{"formula": "orthorhombic LaYO3", "sg": "Pnma", "xc": "r2SCAN+U", "bulk elastic modulus [GPa]": 144}
{"formula": "ScCoSi3", "sg": "Cmmm", "xc": "r2SCAN", "bulk elastic modulus [GPa]": 139}
{"formula": "Pd₃Mn₂", "sg": "Cmmm", "xc": "r2SCAN", "bulk elastic modulus [GPa]": 147}
{"formula": "CaBa₂B₆O₁₂", "sg": "R3̄", "xc": "r2SCAN+rVV10", "bulk elastic modulus [GPa]": 61}
{"formula": "MgAg₂SiSe₃S", "sg": "Cm", "xc": "r2SCAN", "bulk elastic modulus [GPa]": 56}
{"formula": "CdBeS2", "sg": "Pna21", "xc": "r2SCAN+rVV10", "bulk elastic modulus [GPa]": 79}
{"formula": "Mo₂MgO₄", "sg": "Fd3̄m", "xc": "r2SCAN+U+rVV10", "bulk elastic modulus [GPa]": 161}
{"formula": "Zn₄CoNd", "sg": "P6̄m2", "xc": "r2SCAN", "bulk elastic modulus [GPa]": 92}
{"formula": "FeMg₂BiO₆", "sg": "R3", "xc": "r2SCAN", "bulk elastic modulus [GPa]": 152}
{"formula": "FeTi2O5", "sg": "Cmcm", "xc": "r2SCAN+U", "bulk elastic modulus [GPa]": 185}
{"formula": "Ti2Zn2In", "sg": "I4/mmm", "xc": "r2SCAN", "bulk elastic modulus [GPa]": 106}
{"formula": "V₄Mg₂O₉", "sg": "C2/c", "xc": "r2SCAN+U", "bulk elastic modulus [GPa]": 183}